We ran HSE06 ΔSCF on r2SCAN geometries on the O atom (of those within 4 Å) whose 1s level changes most at an O vacancy holding one H (charge -1; with two electrons trapped on metals) in InGaZnO4 with an amorphous structure (remark: not checked against measurements; a learned potential made the glass; some sites may ionize in a larger cell; some sites aren't minima in HSE06; some sites include a lasting rearrangement of the glass; most sites are probably less stable than at charge +1) and found that its scatter (1σ) of the core-level O 1s binding-energy shift (over 47 sites) is 0.52 eV.